Calculated properties

## zinc-blende SiGe, H<sub>i</sub>-F<sub>i</sub> associate, ordered alloy structure
DFT-r2SCAN results
remark: F_i can rearrange into a lower defect
binding energy E<sub>b</sub> (positive if bound) for (F<sub>i</sub>-H<sub>i</sub>) (q = 0) formed from F<sub>i</sub> (q = -1) + H<sub>i</sub> (q = +1): 1.17 eV

## monoclinic HfO<sub>2</sub>, N<sub>i</sub>-S<sub>O</sub> associate
DFT-r2SCAN results
remark: S_O–N_i(-1) can rearrange into a lower defect; S_O–N_i can rearrange into a lower defect; N_i can rearrange into a lower defect; a level of S_O–N_i may be missing
binding energy E<sub>b</sub> (positive if bound) for (S<sub>O</sub>-N<sub>i</sub>) (q = -1) formed from S<sub>O</sub> (q = 0) + N<sub>i</sub> (q = -1): 0.05 eV